DFT results

- a-InGaZnO4 obtained at a quenching rate of 3 K ps⁻¹, O atom (bonded to 1 In, 1 Ga and 1 Zn; to 2 Ga and 1 Zn without the defect; 2.72 Å from the defect) at an O vacancy holding one H (charge +1; as H on metal; the missing O was bonded to 1 In, 1 Ga and 1 Zn; nearest metals In at 1.7 Å, Ga at 2.1 Å, Zn at 2.2 Å, Zn at 2.8 Å and Ga at 3.0 Å): r2SCAN (remark: such values missed their lab check; a learned potential made the glass) quadrupole coupling C_Q of ¹⁷O 5.32 MHz, field-gradient asymmetry η 0.24